Calculations on an O atom (bonded to 1 Ga and 2 Zn; 3.30 Å from the defect) at interstitial H (charge -1; as H on metal; nearest metals Zn at 1.6 Å, In at 2.1 Å, Zn at 2.8 Å, In at 3.0 Å and Ga at 3.3 Å) in amorphous InGaZnO4 with LAK on r2SCAN geometries (remark: such values missed their lab check; a learned potential made the glass; usually not the lowest form at this charge) yield a ¹⁷O QCC (C_Q) of 2.96 MHz.